Simulation summary

At the PBEsol level, Ta2C (space group R-3m) shows a DOS near E_F (about ±0.2 eV) of 0.609 states/eV per atom, an average Fermi velocity of 3.832 10⁵ m/s, an in-plane Drude plasma frequency of 4.279 eV, a direction-averaged resistivity scaling figure of merit (ρ_0λ) of 11.14 10⁻¹⁶ Ω m² and an in-plane ρλ product of 11.92 10⁻¹⁶ Ω m². At the TM level, Pt2AgAu5 (space group No. 139) (-3% uniaxial strain along [110], other dimensions held) shows a DOS near E_F (about ±0.2 eV) of 0.407 states/eV per atom, a strain energy E_s of 10.43 meV atom⁻¹ and a uniaxial stress (+ tensile, − compressive) of -6.980 GPa. At the LDA level, ZrZnAl2 (space group P4/mmm) shows a DOS near E_F (about ±0.2 eV) of 0.246 states/eV per atom and an average Fermi velocity of 8.275 10⁵ m/s. According to r2SCAN, CaLa2SbN (space group P4/mmm) has a DOS near E_F (about ±0.2 eV) of 0.621 states/eV per atom, a direction-averaged ω_p of 4.332 eV, an in-plane Drude plasma frequency of 4.277 eV, a Drude plasma frequency for light polarized along c of 4.439 eV, a direction-averaged resistivity scaling figure of merit (ρ_0λ) of 14.86 10⁻¹⁶ Ω m² and an in-plane ρλ product of 14.92 10⁻¹⁶ Ω m². According to PBEsol, LaPdGa2Si (space group No. 44) has a DOS near E_F (about ±0.2 eV) of 0.253 states/eV per atom, an isotropic shear modulus μ (Hill approximation) of 47.88 GPa, a Young's modulus E in the Hill approximation of 124.8 GPa, a direction-averaged ω_p of 3.804 eV, a direction-averaged resistivity scaling figure of merit (ρ_0λ) of 22.45 10⁻¹⁶ Ω m² and a ν_H of 0.304. At the r2SCAN level, Si4CGe3 (space group Amm2) (at 12 GPa) shows a DOS near E_F (about ±0.2 eV) of 0.058 states/eV per atom. At the LDA level, Mg2ScPd3 (space group No. 123) shows a DOS near E_F (about ±0.2 eV) of 0.454 states/eV per atom. According to HSE06, Zr4RuCu (space group No. 123) has a DOS near E_F (about ±0.2 eV) of 0.564 states/eV per atom.